Calculations on a Co atom occupying a Ti lattice site in anatase TiO<sub>2</sub> in I4<sub>1</sub>/amd (charge 0, spin 1/2, about C2v symmetry, nucleus: Ti with 6 O at 1.94 to 1.96 Å, 3.74 Å from the atom with the most spin, mean of 2 alike) with HSE06 (remark: hardly checked against measurements for such a metal; a lower, rearranged state exists) yield an isotropic HFCC of titanium-47 of -2.03 MHz and a ⁴⁷Ti anisotropic hyperfine coupling b (A∥ = a + 2b) of -0.36 MHz.